| Compound | Symmetry | Case | Functional | Remark | Result |
|---|---|---|---|---|---|
| InAs:Si (F-43m, [Si] = 1.1×10²¹ cm⁻³, 6.25% of the As sublattice) | - | periodic array of neutral dopants, at the undoped r2SCAN+rVV10 lattice | DFT (r2SCAN) | not checked against measurements | average relative change in lattice parameter for an unconstrained cell -0.065 %; (Δa/a)/N_dopant -0.58 Å^3; calculated strain-only band gap change ΔE_g on doping 0.011 eV |
| Mo interstitial in a-GeSe2 | - | charge +3, mean over cells' lowest sites | DFT (r2SCAN) | this method missed its lab check; a learned potential made the glass; the guest binds to a flaw of the glass in some cells; charge or spin leaves the guest in some cells | shortest interatomic distance from Mo 2.38 angstrom |
| gas-phase dissociation MoCl4(PMe3)⁻ → MoCl3(PMe3)⁻ + Cl | - | - | ωB97M-V//ωB97X-D3(BJ) | not checked against measurements | dissociation energy at 0 K 3.87 eV |
| copper | Fm-3m | coherent twin boundary with (111) as the twin plane, under 2% compressive biaxial strain in the plane | PBEsol on r2SCAN geometries | not checked against measurements | fault energy per unit area 18.9 mJ/m² |
| 2×1-reconstructed Si(100) with both atoms of each dimer terminated by one H apiece | - | (1-ethyl-1,4-cyclohexadiene)(ethylbenzene)ruthenium adsorbed, 1.18 nm² cell | optB88-vdW//r2SCAN+rVV10 | not checked against measurements | molecular ΔE_ads (negative for binding) -0.86 eV |
| vacant O site in amorphous In–Ga oxide (In:Ga = 1:2) | - | 180-atom sample no. 6 | HISS | a learned potential made the glass; not checked against measurements | trap depth below E_C of the (+2/0) level, with the energetically preferred site taken for each charge 0.15 eV |
| interfacial Si dangling bond (O₂Si back-bonds) at the Si(001)/SiO2 interface, structural model 2 | - | 0.9 Å into the amorphous SiO2 from interface 1, total charge 0, reaction: Si• + HCl → Si-Cl + H | HISS + transition-state theory with a kT/h prefactor | one path at one site in one model; a route with other bond changes is lower; not checked against measurements | log₁₀ of the forward reaction rate (s⁻¹) including zero-point energy at 125 °C 5.0; log₁₀ of the forward reaction rate (s⁻¹) including zero-point energy at 400 °C 8.5; log10 of the ZPE-corrected reverse rate constant in s⁻¹ at 125 °C 4.6; log10 of the ZPE-corrected reverse rate constant in s⁻¹ at 400 °C 8.3 |
| InGaZnO4 in the amorphous phase | - | Ga atom (bonded to 4 O; 3.77 Å from the defect) at an O vacancy (charge +2; the missing O was bonded to 1 In and 2 Zn; nearest metals In at 2.2 Å, Zn at 2.4 Å, Zn at 2.5 Å, Ga at 2.7 Å and Ga at 2.8 Å) | DFT (r2SCAN) | such values missed their lab check; a learned potential made the glass | C_Q(⁷¹Ga) -10.4 MHz; quadrupole asymmetry parameter η 0.76 |
| non-crystalline Al2O3 with 7.2 surface OH groups per square nanometer | - | reaction O-H* + HfCl4 → O-HfCl3* + HCl at a full inhibitor layer of (dimethylamino)trimethylsilane (bound by SiMe3(NMe2) + H* → SiC3H9* + C2H7N; 2.7 per nm²), 1.11 nm² cell, gas at 10 Pa | transition-state theory on ωB97M-V//r2SCAN+rVV10 | not checked against measurements; one patch of a glass that a learned potential made; the slab has a lower form; with estimated vibrations | log10 of the site-normalized net reaction rate in s⁻¹ at 150 °C, with competing channels neglected 2.0; log10 of the site-normalized net reaction rate in s⁻¹ at 250 °C, with competing channels neglected 1.3; log10 of the site-normalized net reaction rate in s⁻¹ at 350 °C, with competing channels neglected 0.8 |
| bond scission in COH* to give OH* and a carbon adatom on Ru(0001) with a pre-existing oxygen adlayer of 9.8 atoms per nm² | - | 1.02 nm² cell | harmonic transition-state theory on RPBE//rev-vdW-DF2 | the barrier may be too high, as the path starts above the reactants' lowest state | decadic logarithm of the forward rate coefficient in s⁻¹ at 200 °C -11.4; decadic logarithm of the forward rate coefficient in s⁻¹ at 300 °C -7.1; decadic logarithm of the forward rate coefficient in s⁻¹ at 400 °C -4.1; lg(k_rev/s⁻¹) at 300 °C, site-normalised, unit coverages 3.9 |
| baddeleyite (zirconium(IV) oxide) | - | Te substitutional on O (Te(O)), on the O site with 4 Zr neighbours at a mean 2.21 Å, net spin 1 μB at charge +5 and 0 μB at charge +4, in a metastable form at charge +4 | DFT (r2SCAN) | it has rearranged away from the named sites; one charge is never the lowest (negative U); an unsure charge correction; this method missed its lab check | (4+/5+) level relative to the valence band maximum 0.69 eV; (4+/5+) level's depth below the conduction band minimum 3.46 eV |
| disordered RuO2 layer on Ru(0001), with 3.8 OH per nm² (a model of ruthenium's native oxide) | - | full inhibitor layer of acetylacetone (enol) (bound by Hacac + OH* → C5H7O2* + H2O), 1.57 nm² cell, 2.5 molecules per nm² | rev-vdW-DF2//r2SCAN+rVV10 | r2SCAN+rVV10 missed its lab check on layers' densities and losses; its electronic state is in doubt; one patch of a glass that a learned potential made; sensitive to the site | average reaction energy per molecule -0.36 eV; ΔE_r of re-attaching the weakest-held molecule 0.10 eV |